Computed values

| Crystal | Space group | Case | Functional | Remark | Result |
|---|---|---|---|---|---|
| wurtzite AlN | P6₃mc | Be_Al-C_N pair, charge +1, spin 1/2, about Cs symmetry, nucleus: N with 1 C at 1.53 Å, 1 Be at 1.68 Å and 2 Al at 2.02 Å, 1.53 Å from the atom with the most spin | PBEsol on HSE06 geometries | this charge is never the stable one | a_iso(¹⁴N) 1.22 MHz; nitrogen-14 anisotropic hyperfine parameter (A∥ − a)/2 6.97 MHz; ¹⁴N nuclear quadrupole coupling constant 3.85 MHz; net unpaired spin inside the atomic Voronoi polyhedron 0.133 electrons |
| cubic BN | F-43m | point defect B_N, charge +1, spin 1/2, about Cs symmetry, nucleus: N with 4 B at 1.55 to 1.57 Å, 2.54 Å from the atom with the most spin, mean of 2 alike | r2SCAN on HSE06 geometries | the ground state is unsure; in a test radical the isotropic part was over 25% off the all-electron value | a_iso(¹⁴N) 8.40 MHz; nitrogen-14 anisotropic hyperfine parameter (A∥ − a)/2 2.71 MHz |
| wurtzite GaN | P63mc | Sc on Ga's site next to interstitial N, charge 0, spin 1/2, about C1 symmetry, nucleus: N with 1 N at 1.34 Å, 2 Ga at 1.92 to 1.95 Å and 1 Sc at 2.16 Å, part of the defect, 1.34 Å from the atom with the most spin | r2SCAN on HSE06 geometries | in a test radical the isotropic part was over 25% off the all-electron value | a_iso(¹⁴N) 13.4 MHz; nitrogen-14 anisotropic hyperfine parameter (A∥ − a)/2 12.4 MHz |
| β-Si₃N₄ | - | point defect Ir_Si, charge 0, spin 1/2, about Cs symmetry, nucleus: N with 3 Si at 1.72 Å, 4.41 Å from the atom with the most spin | HSE | - | a_iso(¹⁴N) 3.74 MHz; nitrogen-14 anisotropic hyperfine parameter (A∥ − a)/2 0.83 MHz; ¹⁴N nuclear quadrupole coupling constant -2.23 MHz; quadrupolar asymmetry parameter ηQ 0.22; net unpaired spin inside the atomic Voronoi polyhedron 0.015 electrons; s-projected spin magnetization within the atom's PAW sphere 0.001 electrons |